DFT results

According to LDA+U, ScCr2AlO6 (R3) has a lowest q = 0 optical phonon frequency ν_opt (minus sign if imaginary) of 240.5 cm⁻¹. At the DFT (PBEsol) level, cubic Hf-Co-Ga compound HfCo2Ga (Pm-3m, no. 221) shows a formation energy per atom of -0.4 eV atom⁻¹.